Computed values

layer of adsorbed NH3 on silicon-terminated NiSi2 (111), A = 1.15 nm² by harmonic free energies on RPBE//rev-vdW-DF2 (remark: not checked against measurements; rough, and ignores reactions) → equilibrium surface coverage at 200 °C under 10 Pa of NH3 0.0 per nm², equilibrium surface coverage at 300 °C under 10 Pa of NH3 0.0 per nm², equilibrium surface coverage at 400 °C under 10 Pa of NH3 0.0 per nm²
adsorbed layer of N atoms on Si-terminated Mo5Si3(110), A = 1.01 nm² by harmonic free energies on r²SCAN+rVV10//rev-vdW-DF2 (remark: not checked against measurements; rough, and ignores reactions; a lower bound, as no denser layer was counted) → equilibrium surface coverage at 200 °C under 10 Pa of N2 14.9 per nm², equilibrium surface coverage at 300 °C under 10 Pa of N2 14.9 per nm²
an adlayer of CO on Pt(111), 1.29 nm² cell by harmonic free energies on rev-vdW-DF2 (remark: rough, and ignores reactions) → equilibrium surface coverage at 200 °C under 10 Pa of CO 9.3 per nm², equilibrium surface coverage at 300 °C under 10 Pa of CO 7.0 per nm², equilibrium surface coverage at 400 °C under 10 Pa of CO 4.7 per nm²
layer of Cl adatoms on the (110) surface of CoSi2 with mixed Co-Si termination, A = 1.21 nm² by harmonic free energies on r²SCAN+rVV10//rev-vdW-DF2 (remark: not checked against measurements; rough, and ignores reactions) → equilibrium surface coverage at 200 °C under 10 Pa of Cl2 9.9 per nm², equilibrium surface coverage at 300 °C under 10 Pa of Cl2 9.9 per nm², equilibrium surface coverage at 400 °C under 10 Pa of Cl2 9.9 per nm²
layer of atomically adsorbed hydrogen on the (010) face of NiSi terminated by Ni and Si (indexed with b < a < c), A = 1.16 nm² by harmonic free energies on optB88-vdW//rev-vdW-DF2 (remark: not checked against measurements; rough, and ignores reactions) → equilibrium surface coverage at 200 °C under 10 Pa of H2 0.0 per nm², equilibrium surface coverage at 300 °C under 10 Pa of H2 0.0 per nm², equilibrium surface coverage at 400 °C under 10 Pa of H2 0.0 per nm²
layer of F adatoms on the (0001) surface of Ti5Si3 with mixed Si-Ti termination, A = 1.44 nm² by harmonic free energies on rev-vdW-DF2 (remark: not checked against measurements; rough, and ignores reactions; a lower bound, as no denser layer was counted) → equilibrium surface coverage at 200 °C under 10 Pa of F2 18.1 per nm², equilibrium surface coverage at 300 °C under 10 Pa of F2 18.1 per nm², equilibrium surface coverage at 400 °C under 10 Pa of F2 18.1 per nm²
NH3 adlayer on the Si-terminated (10-11) surface of hexagonal MoSi2, A = 1.07 nm² by harmonic free energies on r²SCAN+rVV10//rev-vdW-DF2 (remark: not checked against measurements; rough, and ignores reactions) → equilibrium surface coverage at 200 °C under 10 Pa of NH3 0.0 per nm², equilibrium surface coverage at 300 °C under 10 Pa of NH3 0.0 per nm², equilibrium surface coverage at 400 °C under 10 Pa of NH3 0.0 per nm²
NO overlayer on HfN(100) with both Hf and N exposed, A = 1.03 nm² by harmonic free energies on rev-vdW-DF2 (remark: not checked against measurements; rough, and ignores reactions; a lower bound, as no denser layer was counted) → equilibrium surface coverage at 200 °C under 10 Pa of NO 7.8 per nm², equilibrium surface coverage at 300 °C under 10 Pa of NO 7.8 per nm², equilibrium surface coverage at 400 °C under 10 Pa of NO 5.8 per nm²